- tetragonal K<sub>2</sub>Cd<sub>2</sub>PbAs [P4mm]: r²SCAN ρ<sub>el</sub>-ph (T = 300 K, lowest-resistivity direction) 23.50 micro-ohm cm, ρ<sub>max</sub>/ρ<sub>min</sub> over crystal directions 22.82, phonon-limited resistivity at 77 K from the Ziman formula (r2SCAN) 8.02 micro-ohm cm, phonon-limited temperature coefficient of resistivity α (r2SCAN, 300 K) 0.34 % per K, Drude relaxation time at 300 K (r2SCAN) 12.5 fs, unscreened plasma frequency ω<sub>p</sub> from the r²SCAN functional 3.36 eV